First-principles data

| compound | case | method | remark | length of the longest Mo-O bond within the adsorbed species [Å] |
|---|---|---|---|---|
| adsorbed MoO₂Br₂ on Mo(321) with preadsorbed Al at 5.4 atoms/nm² | 1.11 nm² cell | rev-vdW-DF2 | it may split as it lands | 2.10 |